First-principles data

4H-SiC(0001) with each surface Si atom singly terminated by hydrogen, band of the symmetric Hf-N stretch of N bonded to two C and Hf (mixed with the rock of CH3 bonded to N; symmetric N-C stretch of CH3 bonded to N; one mode per cell) at the reacting site after the step Si-H* + Hf(NMe2)4 → Si-Hf(NMe2)3* + HNMe2, 1.0 nm² surface cell | PBEsol (remark: not checked against measurements; the product may have lower forms) | IIR per cell (E ⊥ surface) 1.3 km/mol
silanol-terminated SiO₂ (α-cristobalite, (101) face) with 4.9 single ≡Si–OH sites per nm², V atom (in C4H13N2OV; bonded to 2 N and O, and to O of the surface) of the adsorbed product of the step O-V(NMe2)3* + H2O → O-V(NMe2)2(OH)* + HNMe2 (earlier: V(NMe2)4 binds at O-H and loses NMe2 as HNMe2), coverage 0.61 × 10¹⁴ cm⁻² | r2SCAN on r2SCAN+rVV10 geometries (remark: the product may have lower forms) | ground-state Bader charge of V 1.94 e | ground-state spin moment on the vanadium atom 1.08 μ_B